SCAN gives CaIr2As2 (I4/mmm, No. 139) (at the lattice parameters of CaCo2As2) an average DOS within approximately ±0.2 eV of the Fermi level of 0.434 states/eV per atom.